LiVO3 (C2/m) by PBEsol, on the structure from r2SCAN+rVV10, of the electrons alone, at long wavelengths -> n_PBEsol 2.148, birefringence Δn calculated with PBEsol 0.497
NiSi₃P₄ (No. 121) by PBEsol, on the structure from r2SCAN, of the electrons alone, at long wavelengths -> n_PBEsol 4.322, birefringence Δn calculated with PBEsol 0.118
ZrSn₂S₆ (No. 12) by PBEsol, on the structure from r2SCAN, of the electrons alone, at long wavelengths -> n_PBEsol 2.822, birefringence Δn calculated with PBEsol 0.966